{"formula": "diamond cubic Si", "sg": "Fd-3m", "case": "interstitial H next to interstitial N, charge 0, C1 symmetry, atom: the defect's H, with 1 N as neighbours", "xc": "r2SCAN", "remark": "the structure may be metastable in r2SCAN", "single-atom (Einstein) wavenumber (stiffest axis, with all other atoms held) [cm-1]": 3272, "single-atom (Einstein) wavenumber (middle axis, with all other atoms held) [cm-1]": 1220, "single-atom (Einstein) wavenumber (softest axis, with all other atoms held) [cm-1]": 281}
{"formula": "4H-SiC", "sg": "P63mc", "case": "defect pair of Si-site As and C-site N, 4H polytype, charge 0, Cs symmetry, atom: the defect's N, with 3 Si as neighbours", "xc": "r2SCAN", "single-atom (Einstein) wavenumber (stiffest axis, with all other atoms held) [cm-1]": 794, "single-atom (Einstein) wavenumber (middle axis, with all other atoms held) [cm-1]": 776, "single-atom (Einstein) wavenumber (softest axis, with all other atoms held) [cm-1]": 460}
{"formula": "beta-Si3N4", "case": "interstitial Si, charge -1, Cs symmetry, atom: the defect's Si, with 1 N and 2 Si as neighbours", "xc": "r2SCAN", "single-atom (Einstein) wavenumber (stiffest axis, with all other atoms held) [cm-1]": 395, "single-atom (Einstein) wavenumber (middle axis, with all other atoms held) [cm-1]": 315, "single-atom (Einstein) wavenumber (softest axis, with all other atoms held) [cm-1]": 170}
{"formula": "α-quartz SiO2", "sg": "P3221", "case": "Zr on Si's site next to interstitial O, charge -1, C1 symmetry, atom: the defect's O, with 1 Si, 1 O and 1 Zr as neighbours", "xc": "r2SCAN", "single-atom (Einstein) wavenumber (stiffest axis, with all other atoms held) [cm-1]": 544, "single-atom (Einstein) wavenumber (middle axis, with all other atoms held) [cm-1]": 510, "single-atom (Einstein) wavenumber (softest axis, with all other atoms held) [cm-1]": 302}